Computed values

With DFT-r2SCAN, we obtain for GaPt2ScCa (No. 119) a ratio of absorption cross-section to particle volume for a small sphere suspended in water at wavelengths of 400 to 700 nm of 19 μm²/μm³ and a ratio of absorption cross-section to particle volume for a small sphere suspended in water at wavelengths of 700 to 1350 nm of 8.7 μm²/μm³. Calculations on Ag4Te3 (No. 227) with r²SCAN+rVV10 yield a ratio of absorption cross-section to particle volume for a small sphere suspended in water at wavelengths of 400 to 700 nm of 16 μm²/μm³ and a ratio of absorption cross-section to particle volume for a small sphere suspended in water at wavelengths of 700 to 1350 nm of 12 μm²/μm³. With DFT-r2SCAN, we obtain for Pt4La2Ge3Si (No. 115) a ratio of absorption cross-section to particle volume for a small sphere suspended in water at wavelengths of 400 to 700 nm of 20 μm²/μm³ and a ratio of absorption cross-section to particle volume for a small sphere suspended in water at wavelengths of 700 to 1350 nm of 7.3 μm²/μm³. Calculations on Bi2Ba (No. 11) with r²SCAN+rVV10 yield a ratio of absorption cross-section to particle volume for a small sphere suspended in water at wavelengths of 400 to 700 nm of 13 μm²/μm³ and a ratio of absorption cross-section to particle volume for a small sphere suspended in water at wavelengths of 700 to 1350 nm of 3.7 μm²/μm³. With DFT-r2SCAN, we obtain for Au5Mg4Ca (No. 123) a ratio of absorption cross-section to particle volume for a small sphere suspended in water at wavelengths of 400 to 700 nm of 12 μm²/μm³ and a ratio of absorption cross-section to particle volume for a small sphere suspended in water at wavelengths of 700 to 1350 nm of 2.5 μm²/μm³. Calculations on Sc3Te2S2 (No. 12) with DFT-r2SCAN yield a ratio of absorption cross-section to particle volume for a small sphere suspended in water at wavelengths of 400 to 700 nm of 11 μm²/μm³ and a ratio of absorption cross-section to particle volume for a small sphere suspended in water at wavelengths of 700 to 1350 nm of 8.2 μm²/μm³. Calculations on Al5RhCr (No. 123) with DFT-r2SCAN yield a ratio of absorption cross-section to particle volume for a small sphere suspended in water at wavelengths of 400 to 700 nm of 15 μm²/μm³ and a ratio of absorption cross-section to particle volume for a small sphere suspended in water at wavelengths of 700 to 1350 nm of 6.1 μm²/μm³. Calculations on Sn2TeSe2 (No. 71) with r²SCAN+rVV10 yield a ratio of absorption cross-section to particle volume for a small sphere suspended in water at wavelengths of 400 to 700 nm of 13 μm²/μm³ and a ratio of absorption cross-section to particle volume for a small sphere suspended in water at wavelengths of 700 to 1350 nm of 6.7 μm²/μm³. With DFT-r2SCAN, we obtain for AuPd2Ba (No. 166) a ratio of absorption cross-section to particle volume for a small sphere suspended in water at wavelengths of 400 to 700 nm of 23 μm²/μm³ and a ratio of absorption cross-section to particle volume for a small sphere suspended in water at wavelengths of 700 to 1350 nm of 5.3 μm²/μm³. With r²SCAN+rVV10, we obtain for ZnSr3O (No. 221) a ratio of absorption cross-section to particle volume for a small sphere suspended in water at wavelengths of 400 to 700 nm of 30 μm²/μm³ and a ratio of absorption cross-section to particle volume for a small sphere suspended in water at wavelengths of 700 to 1350 nm of 18 μm²/μm³. Calculations on IrRhSr6 (No. 12) with r²SCAN+rVV10 yield a ratio of absorption cross-section to particle volume for a small sphere suspended in water at wavelengths of 400 to 700 nm of 34 μm²/μm³ and a ratio of absorption cross-section to particle volume for a small sphere suspended in water at wavelengths of 700 to 1350 nm of 9.4 μm²/μm³. With DFT-r2SCAN, we obtain for Cu6AgGa6 (Immm) a ratio of absorption cross-section to particle volume for a small sphere suspended in water at wavelengths of 400 to 700 nm of 11 μm²/μm³ and a ratio of absorption cross-section to particle volume for a small sphere suspended in water at wavelengths of 700 to 1350 nm of 2.5 μm²/μm³. Calculations on CuY2 (No. 62) with DFT-r2SCAN yield a ratio of absorption cross-section to particle volume for a small sphere suspended in water at wavelengths of 400 to 700 nm of 20 μm²/μm³ and a ratio of absorption cross-section to particle volume for a small sphere suspended in water at wavelengths of 700 to 1350 nm of 5.6 μm²/μm³. With r²SCAN+U, we obtain for Pd3CoBi2O8 (No. 2) a ratio of absorption cross-section to particle volume for a small sphere suspended in water at wavelengths of 400 to 700 nm of 7.0 μm²/μm³ and a ratio of absorption cross-section to particle volume for a small sphere suspended in water at wavelengths of 700 to 1350 nm of 7.8 μm²/μm³. With DFT-r2SCAN, we obtain for AuAg4Y (No. 216) a ratio of absorption cross-section to particle volume for a small sphere suspended in water at wavelengths of 400 to 700 nm of 22 μm²/μm³ and a ratio of absorption cross-section to particle volume for a small sphere suspended in water at wavelengths of 700 to 1350 nm of 6.9 μm²/μm³. With DFT-r2SCAN, we obtain for BiSn4La3 (No. 140) a ratio of absorption cross-section to particle volume for a small sphere suspended in water at wavelengths of 400 to 700 nm of 13 μm²/μm³ and a ratio of absorption cross-section to particle volume for a small sphere suspended in water at wavelengths of 700 to 1350 nm of 4.9 μm²/μm³. Calculations on Hf2MnRh (Fm-3m) with DFT-r2SCAN yield a ratio of absorption cross-section to particle volume for a small sphere suspended in water at wavelengths of 400 to 700 nm of 12 μm²/μm³ and a ratio of absorption cross-section to particle volume for a small sphere suspended in water at wavelengths of 700 to 1350 nm of 4.4 μm²/μm³. With DFT-r2SCAN, we obtain for IrRhYGe2 (No. 119) a ratio of absorption cross-section to particle volume for a small sphere suspended in water at wavelengths of 400 to 700 nm of 18 μm²/μm³ and a ratio of absorption cross-section to particle volume for a small sphere suspended in water at wavelengths of 700 to 1350 nm of 5.5 μm²/μm³. Calculations on Al4Y3 (No. 71) with DFT-r2SCAN yield a ratio of absorption cross-section to particle volume for a small sphere suspended in water at wavelengths of 400 to 700 nm of 17 μm²/μm³ and a ratio of absorption cross-section to particle volume for a small sphere suspended in water at wavelengths of 700 to 1350 nm of 6.0 μm²/μm³. Calculations on AuSbAs (No. 198) with DFT-r2SCAN yield a ratio of absorption cross-section to particle volume for a small sphere suspended in water at wavelengths of 400 to 700 nm of 11 μm²/μm³ and a ratio of absorption cross-section to particle volume for a small sphere suspended in water at wavelengths of 700 to 1350 nm of 4.7 μm²/μm³. Calculations on InRh2Zr2 (No. 127) with DFT-r2SCAN yield a ratio of absorption cross-section to particle volume for a small sphere suspended in water at wavelengths of 400 to 700 nm of 13 μm²/μm³ and a ratio of absorption cross-section to particle volume for a small sphere suspended in water at wavelengths of 700 to 1350 nm of 5.4 μm²/μm³. Calculations on Al9Pd3Ca2 (No. 63) with DFT-r2SCAN yield a ratio of absorption cross-section to particle volume for a small sphere suspended in water at wavelengths of 400 to 700 nm of 9.9 μm²/μm³ and a ratio of absorption cross-section to particle volume for a small sphere suspended in water at wavelengths of 700 to 1350 nm of 3.2 μm²/μm³. Calculations on La4B3C4 (No. 10) with DFT-r2SCAN yield a ratio of absorption cross-section to particle volume for a small sphere suspended in water at wavelengths of 400 to 700 nm of 14 μm²/μm³ and a ratio of absorption cross-section to particle volume for a small sphere suspended in water at wavelengths of 700 to 1350 nm of 12 μm²/μm³. With DFT-r2SCAN, we obtain for Ba2Au2Sn3 (Cmcm) a ratio of absorption cross-section to particle volume for a small sphere suspended in water at wavelengths of 400 to 700 nm of 17 μm²/μm³ and a ratio of absorption cross-section to particle volume for a small sphere suspended in water at wavelengths of 700 to 1350 nm of 6.2 μm²/μm³.